Calculated properties

## Ni$_5$RuAl$_3$Te in P4/nmm
HSE06 results
crystal density: 6.73 g/cc
E$_{compound}$ − E$_{competing}$ phases: 108 meV atom⁻¹

## Ti$_{11}$SiO$_{24}$ in C2
r2SCAN+U results
incompressibility: 200 GPa

## Nb$_2$Fe$_2$GeSi in Pmc2$_1$
r2SCAN results
modulus of rigidity: 95 GPa
elastic modulus: 241 GPa

## TcIn$_{15}$Al$_{16}$Sb$_{31}$Te in Cm
r2SCAN+rVV10 results
cell volume per atom: 31.7 Å^3/atom